Simulation summary

r²SCAN gives Ta₄Fe₅Ge (space group No. 123) (in the unit cell of V₄Fe₅Ge) a reflectance (589 nm) of 53.55 %, a 589 nm refractive index of 4.425, an extinction coefficient at 589 nm of 2.945, a 193 nm refractive index of 2.124 and an extinction coefficient at 193 nm of 3.036.

BEEF-vdW gives In₃GaAs₃P (space group No. 123) a reflectance (589 nm) of 66.53 %, a 589 nm refractive index of 4.082, an extinction coefficient at 589 nm of 4.791, a 193 nm refractive index of 1.285 and an extinction coefficient at 193 nm of 1.913.

PBEsol predicts that Mn₂IrCo₂PdGa₂ (space group No. 115) (under 2 GPa) has a reflectance (589 nm) of 52.15 %, a 589 nm refractive index of 3.477, an extinction coefficient at 589 nm of 3.004, a 193 nm refractive index of 1.617 and an extinction coefficient at 193 nm of 1.780.

PBEsol gives BaCaCd₄As₄ (space group No. 65) a reflectance (589 nm) of 44.72 %, a 589 nm refractive index of 4.160, an extinction coefficient at 589 nm of 1.864, a 193 nm refractive index of 0.788 and an extinction coefficient at 193 nm of 2.044.

MS-B86bl predicts that LaIrSbO₆ (space group No. 149) has a reflectance (589 nm) of 17.05 %, a 589 nm refractive index of 2.397, an extinction coefficient at 589 nm of 0.141, a 193 nm refractive index of 2.484 and an extinction coefficient at 193 nm of 1.394.

DSH gives MgAl2O4 spinel (space group Fd-3m) (-0.75% uniaxial strain along [111]) a reflectance (589 nm) of 5.080 %, a 589 nm refractive index of 1.582, an extinction coefficient at 589 nm of 0.000, a 193 nm refractive index of 1.670 and an extinction coefficient at 193 nm of 0.000. In the lab, unstrained MgAl2O4 (spinel, Fd-3m) shows a refractive index of 1.719 (at 589 nm, natural mineral).

PBEsol gives L12 PtNi3 (space group Pm-3m) (+3.6% shear strain between [110] and [001]) a reflectance (589 nm) of 70.91 %, a 589 nm refractive index of 2.411, an extinction coefficient at 589 nm of 4.638, a 193 nm refractive index of 1.399 and an extinction coefficient at 193 nm of 1.736.

PBEsol gives Ra₂LaOsO₆ (space group No. 225) (+3% (001) biaxial strain) a reflectance (589 nm) of 20.62 %, a 589 nm refractive index of 2.663, an extinction coefficient at 589 nm of 0.046, a 193 nm refractive index of 2.508 and an extinction coefficient at 193 nm of 1.601.

r²SCAN predicts that Ba₂Cu₆In (space group No. 164) has a reflectance (589 nm) of 62.48 %, a 589 nm refractive index of 2.137, an extinction coefficient at 589 nm of 3.597, a 193 nm refractive index of 1.019 and an extinction coefficient at 193 nm of 1.401.

r²SCAN predicts that Mn3B (space group Pnma) (on the lattice of Mn3C) has a reflectance (589 nm) of 65.08 %, a 589 nm refractive index of 4.067, an extinction coefficient at 589 nm of 4.573, a 193 nm refractive index of 1.186 and an extinction coefficient at 193 nm of 2.386.

PBEsol predicts that RhPbS (space group No. 14) has a reflectance (589 nm) of 54.19 %, a 589 nm refractive index of 4.135, an extinction coefficient at 589 nm of 3.120, a 193 nm refractive index of 1.422 and an extinction coefficient at 193 nm of 1.813.

WC gives TaRu (space group P4/mmm) (-1% biaxial strain in the (100) plane) a reflectance (589 nm) of 52.03 %, a 589 nm refractive index of 4.223, an extinction coefficient at 589 nm of 2.817, a 193 nm refractive index of 1.290 and an extinction coefficient at 193 nm of 3.177.

revTPSS gives Cr2GaC MAX phase (space group P63/mmc) a reflectance (589 nm) of 49.00 %, a 589 nm refractive index of 4.117, an extinction coefficient at 589 nm of 2.471, a 193 nm refractive index of 1.644 and an extinction coefficient at 193 nm of 3.236.

PBEsol predicts that BaLuCuAlO₅ (space group No. 99) (in the unit cell of BaLuCuFeO₅) has a reflectance (589 nm) of 9.773 %, a 589 nm refractive index of 1.884, an extinction coefficient at 589 nm of 0.187, a 193 nm refractive index of 2.445 and an extinction coefficient at 193 nm of 0.712.

PBEsol gives zeta′-Au₅Sn ([0001]–[11̄00] shear strain: +4.5%) a reflectance (589 nm) of 69.66 %, a 589 nm refractive index of 1.783, an extinction coefficient at 589 nm of 3.970 and an extinction coefficient at 193 nm of 1.740.

PBEsol predicts that Al2B6N5P3 (space group P3m1) (-2% uniaxial strain along [1-100]) has a reflectance (589 nm) of 22.76 %, a 589 nm refractive index of 2.823, an extinction coefficient at 589 nm of 0.055, a 193 nm refractive index of 3.001 and an extinction coefficient at 193 nm of 1.519.

PBEsol gives niobium monoarsenide (NbAs) (space group No. 62) a reflectance (589 nm) of 46.48 %, a 589 nm refractive index of 3.730, a 193 nm refractive index of 2.075 and an extinction coefficient at 193 nm of 2.702.

mBEEF gives TiSe5 (space group Cmcm) (+2.4% biaxial strain in the (010) plane, other dimensions held) a reflectance (589 nm) of 44.30 %, a 589 nm refractive index of 2.459, an extinction coefficient at 589 nm of 2.386, a 193 nm refractive index of 1.038 and an extinction coefficient at 193 nm of 1.363.

r²SCAN gives Zr₂TiPd₂Ni₂As₄ (space group No. 6) a reflectance (589 nm) of 52.27 %, a 589 nm refractive index of 3.465, an extinction coefficient at 589 nm of 3.017, a 193 nm refractive index of 1.866 and an extinction coefficient at 193 nm of 2.055.

mBJ predicts that WAlSe₄ (space group No. 12) has a reflectance (589 nm) of 40.74 %, a 589 nm refractive index of 2.939, an extinction coefficient at 589 nm of 2.079, a 193 nm refractive index of 1.979 and an extinction coefficient at 193 nm of 1.948.

optPBE-vdW gives Hf2S3 (space group C2/m) a reflectance (589 nm) of 31.45 %, a 589 nm refractive index of 1.498, an extinction coefficient at 589 nm of 1.582, a 193 nm refractive index of 2.394 and an extinction coefficient at 193 nm of 1.841.

r²SCAN predicts that Mn₂FePtPd₂ (space group No. 99) (+1.5% strain applied along the [110] axis) (remark: not the ground state) has a reflectance (589 nm) of 54.13 %, a 589 nm refractive index of 2.256, an extinction coefficient at 589 nm of 3.012, a 193 nm refractive index of 1.080 and an extinction coefficient at 193 nm of 1.843.

SCAN+rVV10 predicts that β-plumbic oxide (biaxially strained by +3% in the (001) plane, cell otherwise fixed) has a reflectance (589 nm) of 20.80 %, a 589 nm refractive index of 2.454, an extinction coefficient at 589 nm of 0.681, a 193 nm refractive index of 1.778 and an extinction coefficient at 193 nm of 0.765. Experiment gives unstrained PbO2 (tetragonal, P42/mnm) a refractive index of 2.229 (293 K).

r²SCAN predicts that La2CoNiCu2Si4 (space group P4mm) (-1.5% biaxial strain in the (110) plane) has a reflectance (589 nm) of 47.39 %, a 589 nm refractive index of 2.488, an extinction coefficient at 589 nm of 2.598, a 193 nm refractive index of 1.775 and an extinction coefficient at 193 nm of 2.111.